DFT results

Mg22SnTe24 in P1, interstitial Ag atom (Ag_i) by r2SCAN+rVV10 (remark: may include the filling of a band) => binding energy of one added Ag atom 0.37 eV